{"compound": "Al7Mg2", "space_group": "P-31m, no. 162", "method": "r2SCAN", "shear modulus [GPa]": 32, "elastic modulus (E) [GPa]": 84}
{"compound": "HfTiCN", "space_group": "R-3m", "method": "PBEsol", "shear modulus [GPa]": 191, "elastic modulus (E) [GPa]": 463}
{"compound": "SbAsO5", "space_group": "C2, no. 5", "method": "r2SCAN+rVV10", "shear modulus [GPa]": 93, "elastic modulus (E) [GPa]": 232}
{"compound": "LaYO2", "space_group": "R-3m", "method": "PBEsol", "shear modulus [GPa]": 43, "elastic modulus (E) [GPa]": 112}
{"compound": "ScO2H", "space_group": "I4/m, no. 87", "method": "r2SCAN", "shear modulus [GPa]": 27, "elastic modulus (E) [GPa]": 73}
{"compound": "SnZnMgO4", "space_group": "I-42d, no. 122", "method": "r2SCAN", "shear modulus [GPa]": 75, "elastic modulus (E) [GPa]": 195}
{"compound": "NaGdCd10O8S4", "space_group": "P1", "method": "r2SCAN", "shear modulus [GPa]": 18, "elastic modulus (E) [GPa]": 50}
{"compound": "SnIrTa", "space_group": "F-43m, no. 216", "method": "r2SCAN", "shear modulus [GPa]": 83.8, "elastic modulus (E) [GPa]": 220}
{"compound": "AlAu3ReSi", "space_group": "P4/nmm, no. 129", "method": "r2SCAN", "shear modulus [GPa]": 67, "elastic modulus (E) [GPa]": 180}
{"compound": "Lu3Ba4NaH6O6", "space_group": "R-3, no. 148", "method": "r2SCAN", "shear modulus [GPa]": 39, "elastic modulus (E) [GPa]": 98}
{"compound": "Cs16Li16Co7O28(PO4)", "space_group": "P1", "method": "r2SCAN+U", "shear modulus [GPa]": 20, "elastic modulus (E) [GPa]": 51}
{"compound": "Cu3La3Sb4", "space_group": "I-43d, no. 220", "method": "r2SCAN", "shear modulus [GPa]": 49, "elastic modulus (E) [GPa]": 120}